Computed values

Q: What does PBEsol give for the band of the bend of CH bonded to two C and Hf (mixed with the C-C stretch of CH bonded to two C and Hf; the 4th highest in wavenumber of 6 such; 4 modes per cell) at the reacting site before the step O-Hf(C5H5)2Cl* + H2O → O-Hf(C5H5)2(OH)* + HCl (earlier: HfCp2Cl2 binds at O-H and loses Cl as HCl) on hydroxylated (101) face of α-cristobalite SiO₂ with 4.9 OH nm⁻² present as single silanols (lateral cell size 1.6 nm²) (remark: such values missed their lab check in r2SCAN+rVV10)?
A: The harmonic wavenumber (intensity-weighted mean) is 1010 cm-1.

Q: What does rev-vdW-DF2 give for the band of the Ge-O stretch of OH bonded to Ge (2 modes per cell) at the reacting site after the step O-H* + HfCl4 → O-HfCl3* + HCl on Ge(100)-(2×1), with one OH and one H on each dimer, and every OH on the same side of the row (1.3 nm² cell) (remark: the product may have lower forms)?
A: The harmonic wavenumber (intensity-weighted mean) is 616 cm-1.